Computed values

HSE06 with r2SCAN's spin-orbit shift run on SrFI/GeH bilayer finished: theoretical lower sheet's gap = 1.95 eV, theoretical upper sheet's gap = 5.42 eV
r2SCAN run on a-Al2O3 with a CoZr overlayer (remark: a learned potential made the glass) finished: work function of the parted electrode = 3.25 eV, unrelaxed work of separation = 2.69 J/m²
r2SCAN+rVV10 with HSE06 band edges run on monolayer InSe on HfSiS (remark: this method failed a lab check: a barrier's change between two contacts, against spectra) finished: electron barrier = 0.647 eV, hole barrier = 1.77 eV
r2SCAN run on LaAu4In2 (I4/mmm) finished: energy of formation = -0.57 eV/atom
r2SCAN run on HfMoTc2 (Fm-3m) finished: shear modulus = 116 GPa, Young's modulus = 300 GPa
r2SCAN with hybrid band edges run on a-Si0.9Sc0.1O1.95 on a GaN substrate (remark: a learned potential made the glass; this method failed a lab check: barrier for electrons) finished: electron barrier = 3.93 eV
r2SCAN+rVV10 with HSE06 band edges run on Zn (0001)/SrHfO3 (001) finished: electron barrier = 1.94 eV
r2SCAN+rVV10 with HSE06 band edges run on CaO (100) (Fm-3m)/Cu2MgSiSe4 (110) (Pmn21) interface finished: valence offset (film less substrate) = -1.16 eV, conduction offset (film less substrate) = 2.04 eV
r2SCAN+rVV10 with HSE06 band edges run on Zn (0001) (P63/mmc) contact on BaMg2Bi2 (0001) (P-3m1) (remark: this method failed a lab check: a barrier's change between two metals on one substrate) finished: electron barrier = 0.765 eV
r2SCAN+rVV10 run on HfIr3 (100) (Pm-3m) grown on CrB4 (101) (Pnnm) finished: work of separation = 5.27 J/m², shortest distance across = 2.17 Å, contact potential = -0.419 eV
a dielectric-dependent hybrid+SOC run on junction between β-(In0.125Ga0.875)2O3 and β-(Al0.125Ga0.875)2O3, (010) orientation, at the in-plane lattice constant of β-(In0.125Ga0.875)2O3 finished: electron barrier from the first layer into the second = 0.403 eV, theoretical first layer's gap = 4.75 eV, theoretical second layer's gap = 5.05 eV
HSE06+SOC run on junction between InGaAs (6.25% In) and AlGaAs (43.75% Al), (001) orientation, at the in-plane lattice constant of GaAs finished: electron barrier from the first layer into the second = 0.442 eV, hole barrier from the first layer into the second = 0.282 eV, theoretical first layer's gap = 1.19 eV, theoretical second layer's gap = 1.92 eV
r2SCAN+rVV10 run on MnPt (110) (P4/mmm) grown on CoGe (001) (C2/m) finished: work of separation = 3.82 J/m², shortest distance across = 2.39 Å
r2SCAN+rVV10 run on Ga2AsP (100) (P-4m2) [zincblende (110)] grown on BaPdS2 (010) (Cmcm), coincidence cell 2 finished: work of separation = 0.691 J/m², shortest distance across = 2.46 Å, interface dipole = 2.24 eV
r2SCAN+rVV10 run on Pt (100) (Fm-3m) grown on ZnO (10-10) (P63mc) (remark: this method failed a lab check: work of separation) finished: work of separation = 2.14 J/m²
r2SCAN+rVV10 with HSE06 band edges run on MoS2 (0001) (P63/mmc)/Ag2ZnSnS4 (001) (I-42m) interface finished: valence offset (film less substrate) = -0.538 eV, conduction offset (film less substrate) = -0.417 eV
r2SCAN+rVV10 run on CdTe (110) (F-43m) grown on PbBi2S4 (001) (Pnma) finished: work of separation = 0.304 J/m², shortest distance across = 2.58 Å, interface dipole = -0.404 eV
r2SCAN+rVV10 run on Sr2SnS4 (010) (Ama2) grown on InI (010) (Cmcm) finished: work of separation = 0.405 J/m², shortest distance across = 2.84 Å, interface dipole = -0.807 eV
r2SCAN+rVV10 run on SnO (001) (P4/nmm) grown on PtAs2 (100) (Pa-3) finished: work of separation = 0.701 J/m², shortest distance across = 2.57 Å, interface dipole = -1.04 eV
an estimate of the branch point (r2SCAN+rVV10) run on BaCdS2 (Pnma) finished: height of the branch point above the valence-band top = 1.35 eV
r2SCAN+rVV10 run on MoTeSe on MoSe2 finished: binding energy = 17.4 meV/Å², spacing = 3.52 Å, interface dipole = 0.0338 eV
r2SCAN+rVV10 run on CuAlTe2 (001) (I-42d) grown on Sr4P2O (110) (I4/mmm) finished: work of separation = 0.526 J/m², shortest distance across = 2.78 Å, interface dipole = 2.64 eV
r2SCAN+rVV10 with HSE06 band edges run on PdCu3 (110) (Pm-3m) contact on In2O3 (110) (Ia-3) (remark: this method failed a lab check: a barrier's change between two metals on one substrate) finished: electron barrier = 5.4e-05 eV, hole barrier = 2.60 eV
r2SCAN+rVV10 with HSE06 band edges run on ZnCr2O4 (100) (Fd-3m)/Sr3P4 (110) (Fdd2) interface finished: valence offset (film less substrate) = -1.87 eV, conduction offset (film less substrate) = 0.889 eV
r2SCAN+rVV10 with HSE06 band edges run on Si3N4 (0001) (P63/m)/Si (111) (Fd-3m) interface finished: valence offset (film less substrate) = -1.97 eV, conduction offset (film less substrate) = 2.71 eV; vs measured: the interface of Si with Si3N4 (amorphous): valence band offset 2 eV (Si's edge is the higher, film, approximate), conduction band offset 2 eV (Si3N4's edge is the higher, film, high-field injection and XPS)
r2SCAN run on Cr4Al (I4/m) finished: largest atomic moment = 2.47 μB, magnetisation = 0.00 T, lead of parallel spins over the best other order = -303 meV per magnetic atom
r2SCAN+rVV10 with HSE06 band edges run on P-3m1 SrZn2As2(0001) on Pca21 ZrO2(100) finished: valence offset (film less substrate) = 4.34 eV, conduction offset (film less substrate) = -0.0768 eV
r2SCAN+rVV10 with HSE06 band edges run on Bi (0001) (R-3m) contact on BaF2 (111) (Fm-3m) (remark: this method failed a lab check: a barrier's change between two metals on one substrate) finished: electron barrier = 3.35 eV, hole barrier = 5.48 eV
r2SCAN+rVV10 run on TmOI (001) (P4/nmm) grown on Ge (100) (Fd-3m) finished: work of separation = 0.339 J/m², shortest distance across = 3.85 Å, interface dipole = -0.134 eV
r2SCAN+rVV10 run on PaIr3 (100) (Pm-3m) grown on TiN (100) (Fm-3m) finished: work of separation = 3.97 J/m², shortest distance across = 2.07 Å, contact potential = 2.39 eV
r2SCAN+rVV10 run on Fm-3m Pt(111) on Fd-3m MgCu2(110), fit 2 finished: work of separation = 3.89 J/m², shortest distance across = 2.40 Å, contact potential = 1.67 eV
r2SCAN+rVV10 run on RuB2 (100) (Pmmn) grown on ZrO2 (100) (P42/nmc) finished: shortest distance across = 1.43 Å, interface dipole = 2.42 eV